Calculated properties

- Bi₃Rb₃S₈U in R3̄m: r2SCAN+rVV10 formation energy -1.10 eV per atom
- ZrZn4 in Imma: DFT (r2SCAN) formation energy -0.25 eV per atom